Calculated properties

Compound & Space group & Case & experimental value & Theory & Remark & Result \\
\hline
AgPdZr & I4mm & (110) surface, 4.9 Å film & - & rev-vdW-DF2 & doubtful: it includes the strain energy of another functional's geometry & surface energy per unit area 1.55 J m-2 \\
BiIn$_5$ & R32 & (10$\bar{1}$0) surface, 9.9 Å film & - & HSE12s & doubtful: it includes the strain energy of another functional's geometry & surface energy per unit area 0.31 J m-2 \\
LaIrCoSi2 & I-4m2 & neutral Si vacancy, 25-atom cell & - & HSE06 & - & electronic density of states near the Fermi level (within about 0.4 eV) 0.367 states/eV per atom \\
wolframite-type O$_4$ScTa & P2/c & platinum dopant on a scandium site ($\mathrm{Pt_{Sc}}$), 25% Pt & - & LDA & doubtful: the moment doesn't fit the electron count, so bands are partly filled on this k-mesh & M$_{tot}$ per cell 0.781 Bohr magnetons; max. atomic spin moment m$_s$ 0.345 Bohr magnetons \\
CaMg2S3 & Immm & (010) surface, 5.4 Å film & - & HISS & - & EA 1.64 eV \\
Ge$_3$Pd$_4$Pt$_2$ & Amm2 & - & - & LDA & - & mean atomic volume 14.7 Å3/atom \\
Cd$_2$Hg$_5$Te$_7$ & I$\bar{4}$m2 & thallium dopant on a mercury site ($\mathrm{Tl_{Hg}}$) (site 1 of 3), 1 in 10 & - & HSE06 & - & calculated gap between the highest occupied and lowest unoccupied levels 0.000 eV \\
Pd2CuAs & Fm-3m & Li substituting for Cu, 1 in 8 & - & PBEsol+DMFT & - & largest local d moment surviving at long times in the paramagnet 0.018 Bohr magnetons; largest instantaneous d-shell magnetic moment 0.709 Bohr magnetons \\
CaPt$_3$Sc$_2$ & P4/mmm & nickel dopant on a platinum site ($\mathrm{Ni_{Pt}}$) (14-fold site), 1 in 12 & - & LDA & doubtful: it includes the strain energy of another functional's geometry & energy of substitution 1.48 eV \\
InGa3S6 & P1 & - & - & HSE03 & doubtful: it includes the strain energy of another functional's geometry & formation energy referenced to the Cc phases of Ga$_2$S$_3$ and In$_2$S$_3$ 5.089 meV per atom \\
Al$_2$As$_2$InN & - & thin (11$\bar{2}$0)-oriented layer, about 8 Å thick (on the ordered crystal's own axes), with P for the outermost As & - & HSE06 & doubtful: the k-points may have missed a band edge, or a crossing of bands & calculated E$_g$ 1.65 eV \\
CdCs$_2$K$_2$P$_2$ & R$\bar{3}$m & (11$\bar{2}$0) surface, 5.8 Å film & - & HSE06 & - & VBM depth below vacuum 2.27 eV \\
Sr9In3O2 & P-3 & Ga substituting for In (site 1 of 2), 1 in 9 & - & r2SCAN+SOC & - & energy of substitution 0.58 eV \\
KSTl & Pnma & - & - & PBEsol & - & m$_e$* 0.57 m_e \\
CrN$_2$W & R3m & (11$\bar{2}$0) surface, 4.3 Å film & - & PBEsol & not the ground state & calculated E$_g$ 0.00 eV \\
Ag$_7$Au$_2$ & P$\bar{3}$1m & - & - & MGGAC & - & electronic density of states near the Fermi level (within about 0.4 eV) 0.242 states/eV per atom \\
AsIn$_6$P$_4$Sb & C222 & - & - & HSE06 & - & formation enthalpy -0.29 eV atom⁻¹ \\
beta-Gd$_2$Mo$_3$O$_{12}$ & P$\bar{4}$2$_1$m & - & - & r2SCAN & - & max. atomic spin moment m$_s$ 6.751 Bohr magnetons \\
Ag$_2$Pt & P2/m & (100) surface, 6.9 Å film & - & PBEsol & - & surface energy per unit area 1.21 J m-2 \\
Ca8SnPbO10 & P4 & - & - & PBEsol & - & ρ 4.679 g/cm^3; mean NN distance 2.294 Å; lattice parameter a 7.638 Å; lattice parameter c 4.905 Å; mean Pb–neighbor distance (6 nearest neighbors) 2.519 Å; mean Sn–neighbor distance (6 nearest neighbors) 2.497 Å \\
ordered PbSe$_{0.4}$Te$_{0.6}$ & R$\bar{3}$m & (11$\bar{2}$0) surface, 8.9 Å film & - & HSE06 & - & calculated E$_g$ 1.48 eV \\
B$_2$Ba$_2$MgS$_6$ & C2/m & (100) surface, 14.9 Å film & - & HISS+SOC & - & EA 2.19 eV \\
AsBiHg & R3m & (11$\bar{2}$0) surface, 8.0 Å film & - & HSE06 & doubtful: this k-mesh is coarse for a metal & EA 3.67 eV \\
AgBa$_4$Ca & P4/mmm & (110) surface, 5.8 Å film & - & HISS & doubtful: it includes the strain energy of another functional's geometry & surface energy per unit area 0.30 J m-2 \\
NiYZn$_4$ & P$\bar{6}$m2 & gallium dopant on a zinc site ($\mathrm{Ga_{Zn}}$) (8-fold site), 8.33% Ga & - & HSE06 & - & electronic density of states near the Fermi level (within about 0.4 eV) 0.380 states/eV per atom \\
Au3TaS4 & P-43m & - & - & PBEsol & - & m$_e$* 0.22 m_e \\
akimotoite (MgO$_3$Si) & R$\bar{3}$ & indium dopant on a silicon site ($\mathrm{In_{Si}}$), 1 in 8 & undoped MgO3Si (enstatite, Pbca): band gap = 8.8 eV (300 K, normal-incidence specular reflectance) & r2SCAN+D3(BJ)-ATM & - & calculated widest DOS gap near the Fermi level E$_F$ 5.680 eV; calculated gap between the highest occupied and lowest unoccupied levels 0.000 eV \\
Ag$_2$S$_4$SnTi & Pmn2$_1$ & (110) surface, 10.5 Å film & - & HSE06 & - & surface energy per unit area 0.08 J m-2 \\
Mn$_3$Se$_2$Sn$_2$ & R$\bar{3}$m & arsenic dopant on a tin site ($\mathrm{As_{Sn}}$) (12-fold site), 1 in 8 & - & PBEsol & - & lattice parameter a 5.405 Å; lattice parameter c 13.92 Å; average bond length at the dopant site (12 nearest neighbors) 2.932 Å; change in average atomic volume -0.617 % \\
RhAuCuZn & F-43m & (110) surface, 8.5 Å film & - & HSE06 & - & calculated E$_g$ 0.00 eV \\
AlZnZr$_2$ & - & thin (010)-oriented layer, about 8 Å thick (on the ordered crystal's own axes), with Ga for the outermost Al & - & HSE06 & - & work function 3.24 eV \\
Hf$_3$N$_5$TiV & R3m & neutral missing hafnium atom ($\mathrm{Va_{Hf}}$) (site 2 of 3), 40-atom cell & - & r2SCAN+D3(BJ) & - & electronic density of states near the Fermi level (within about 0.4 eV) 0.391 states/eV per atom; electron spin polarization in an energy window around E$_F$ 27.18 %; M$_{tot}$ per cell 7.17 Bohr magnetons; max. atomic spin moment m$_s$ 1.639 Bohr magnetons \\